r2SCAN+rVV10 predicts that GaSnTe in R-3m has an E<sub>exf</sub> of 15.1 meV Å⁻², an energy of exfoliation of 40 meV atom⁻¹, an exfoliation energy E<sub>exf</sub> referenced to a more stable stacking sequence of 15.8 meV Å⁻², a single-layer work function Φ of 4.40 eV and a layer height h from lowest to highest nucleus of 8.65 Å.
r2SCAN+rVV10 predicts that C<sub>5</sub>H<sub>2</sub>N<sub>2</sub>O<sub>6</sub>U in C2/c has an E<sub>exf</sub> of 13.2 meV Å⁻², an energy of exfoliation of 38 meV atom⁻¹ and a monolayer ionization potential of 7.57 eV.
r2SCAN+rVV10 predicts that TlS<sub>2</sub>O<sub>6</sub>F<sub>2</sub> in P-3 has an E<sub>exf</sub> of 10.4 meV Å⁻², an energy of exfoliation of 22 meV atom⁻¹ and an exfoliation energy E<sub>exf</sub> referenced to a more stable stacking sequence of 11.6 meV Å⁻².
r2SCAN+rVV10 predicts that YPu<sub>2</sub>I<sub>6</sub> in C2/m has an E<sub>exf</sub> of 13.4 meV Å⁻², an energy of exfoliation of 68 meV atom⁻¹, a single-layer electronic density of states at the Fermi energy of 0.71 per eV per atom, a single-layer work function Φ of 3.78 eV and a M<sub>tot</sub> (monolayer) of 12.57 μB per formula unit.
r2SCAN+rVV10 predicts that TlReO<sub>2</sub>F<sub>4</sub> in P-42<sub>1</sub>m has an E<sub>exf</sub> of 15.2 meV Å⁻², an energy of exfoliation of 26 meV atom⁻¹ and a monolayer ionization potential of 8.63 eV.
r2SCAN+rVV10 gives hafnium pentatelluride in Cmcm an E<sub>exf</sub> of 16.5 meV Å⁻², an energy of exfoliation of 75 meV atom⁻¹, a single-layer work function Φ of 4.44 eV, a layer height h from lowest to highest nucleus of 5.27 Å and a centre-to-centre layer separation in the crystal of 7.37 Å.
r2SCAN+rVV10 gives GaSnON in Pca21 an E<sub>exf</sub> of 22.3 meV Å⁻², an energy of exfoliation of 40 meV atom⁻¹ and a monolayer ionization potential of 5.83 eV.
r2SCAN+rVV10 predicts that Pt<sub>3</sub>Bi<sub>4</sub>Te<sub>2</sub> in P31m has an E<sub>exf</sub> of 48.6 meV Å⁻², an energy of exfoliation of 234 meV atom⁻¹, a single-layer electronic density of states at the Fermi energy of 0.43 per eV per atom, a work function difference ΔΦ between the two faces of the monolayer of 0.23 eV and a layer height h from lowest to highest nucleus of 2.73 Å.
r2SCAN+rVV10 gives CuTeSeCl in P2<sub>1</sub>/c an E<sub>exf</sub> of 21.6 meV Å⁻², an energy of exfoliation of 104 meV atom⁻¹ and a monolayer ionization potential of 5.40 eV.
r2SCAN+rVV10 gives MgWO3(TeO3) in R3 an E<sub>exf</sub> of 49.1 meV Å⁻², an energy of exfoliation of 126 meV atom⁻¹, an exfoliation energy E<sub>exf</sub> with the layer frozen at its bulk geometry of 74.6 meV Å⁻² and an exfoliation energy E<sub>exf</sub> referenced to a more stable stacking sequence of 63.1 meV Å⁻².
r2SCAN+rVV10 predicts that Ag2RhCl6 in R-3 has an E<sub>exf</sub> of 15.4 meV Å⁻², an energy of exfoliation of 63 meV atom⁻¹, a single-layer electronic density of states at the Fermi energy of 1.01 per eV per atom and a single-layer work function Φ of 6.91 eV.
r2SCAN+rVV10 gives iridium diselenide in P-1 an E<sub>exf</sub> of 22.6 meV Å⁻², an energy of exfoliation of 82 meV atom⁻¹ and a monolayer ionization potential of 5.62 eV.
r2SCAN+rVV10 gives TbHoO<sub>2</sub>Br<sub>2</sub> in P4mm (remark: 4f levels left out) an E<sub>exf</sub> of 18.4 meV Å⁻², an energy of exfoliation of 45 meV atom⁻¹, a work function difference ΔΦ between the two faces of the monolayer of 0.16 eV, a layer height h from lowest to highest nucleus of 5.56 Å and a relaxation strain of the exfoliated layer of -0.4 %.
r2SCAN+rVV10 gives TeSe<sub>2</sub>O<sub>6</sub> in R3 an E<sub>exf</sub> of 17.2 meV Å⁻², an energy of exfoliation of 42 meV atom⁻¹, a monolayer ionization potential of 4.77 eV and a monolayer electron affinity of 2.64 eV.
r2SCAN+rVV10 gives Ga2Nb3S6 in R32 an E<sub>exf</sub> of 22.9 meV Å⁻², an energy of exfoliation of 60 meV atom⁻¹, a single-layer electronic density of states at the Fermi energy of 0.24 per eV per atom, a single-layer work function Φ of 4.76 eV and a layer height h from lowest to highest nucleus of 6.59 Å.
r2SCAN+rVV10 gives C<sub>14</sub>H<sub>14</sub>Br<sub>2</sub>N<sub>4</sub>Pb in P2/c an E<sub>exf</sub> of 12.8 meV Å⁻², an energy of exfoliation of 25 meV atom⁻¹ and a monolayer ionization potential of 4.93 eV.